First-principles data

compound  case  theory  remark  binding energy (positive if bound) relative to 2 separate atoms of interstitial H 3.9 Å into the amorphous SiO2 (Fermi level at the VBM of GaN) [eV]
(V_O + 2H) defect near the interface of SiO2 on the polar surfaces of GaN  interface 1, GaN (0001) (Ga face)/amorphous SiO2, d = 0.7 Å into the SiO2  HSE06  one site in one model; the passivant doesn't stay bonded at the defect; not checked against measurements  -3.19